Computed values

formula  symmetry  case  theory  result
W3MoO12  #25  -  DFT (r2SCAN)  lattice constant a 5.311 Å; lattice constant b 10.62 Å; lattice constant c 3.979 Å; density 6.208 g/cm³; mean distance to the nearest neighbour 1.820 Å; shortest distance from Mo to its first shell of neighbours 1.708 Å
Ni3Au3Ga2  Pmmm  -  DFT (r2SCAN)  density of states within about 0.2 eV of the Fermi level 0.440 states/eV per atom; shear modulus (Hill average) 43.14 GPa; Young's modulus (Hill average) 119.3 GPa; Poisson's ratio (Hill average) 0.383; longitudinal speed of sound in a polycrystal 4.106 km/s; transverse speed of sound in a polycrystal 1.788 km/s
V4Mo3Ru2  #164  P = 4 GPa  DFT (r2SCAN)  volume 14 Å³/atom
Ga2AlN2Sb  #156  -  DFT (r2SCAN)  calculated band gap 0.0 eV
RbMgAgTe2  #119  -  AM05  elastic constant C33 31.10 GPa; elastic constant C44 6.50 GPa; Poisson's ratio (Hill average) 0.296; longitudinal speed of sound in a polycrystal 2.580 km/s; transverse speed of sound in a polycrystal 1.388 km/s; elastic Debye temperature 145.8 K
BaAu2  #191  -  DFT-PBEsol  density of states within about 0.2 eV of the Fermi level 0.325 states/eV per atom; mean Fermi velocity 6.802 10⁵ m/s; shear modulus (Hill average) 18.03 GPa; Young's modulus (Hill average) 48.64 GPa; elastic constant C11 102.7 GPa; elastic constant C12 74.47 GPa
Ba2Bi2O5  #46  (001)-plane biaxial strain: -1.5%  hybrid DFT (HSE06)  lattice constant a 15.77 Å; lattice constant b 6.481 Å; lattice constant c 6.840 Å; density 7.341 g/cm³; mean distance to the nearest neighbour 2.192 Å; shortest distance from Bi to its first shell of neighbours 2.040 Å
In4S4TeSe  #8  -  HSE06+D3  calculated smallest direct gap 1.002 eV
Pb2CaB2Se6  #12  -  DFT (r2SCAN)  formation energy -0.6 eV/atom
Mn2PdAuSb2  #115  -  MACE-MPA-0 (machine-learned potential)  volume 21 Å³/atom
Zr2PdAuGa2  #164  P-3m1-ordered, unlike-pair fraction 25%  hybrid DFT (HSE06)  calculated band gap 0.0 eV
Rh3NiAl6  Amm2  at 4 GPa  DFT-PBEsol  density of states within about 0.2 eV of the Fermi level 0.439 states/eV per atom